DFT results

crystal; system; method; remark; dTS(H–C) of the bond formed in the reaction [Å]; H-H distance at the transition state, for a bond that the reaction breaks [Å]; smallest of the 3 scissile carbon–ruthenium bond distances at the transition state [Å]; longest carbon–ruthenium distance in the transition state among the 3 such bonds broken in the reaction [Å]; dTS(O–Ru) of the bond cleaved in the reaction [Å]; lower limit of the transition-state imaginary frequency [cm^-1]
clean ruthenium (0001) surface; "reaction C4H11OSi* + H2 → SiMe3(OMe) + H* at a full inhibitor layer of methoxytrimethylsilane (bound by SiMe3(OMe) → SiC4H11O* + ½ H2; 2.5 per nm²), cell footprint 1.57 nm²"; r²SCAN+rVV10; some of the layer's molecules broke further as it was packed; 1.52; 2.28; 2.29; 3.41; 2.56; 1066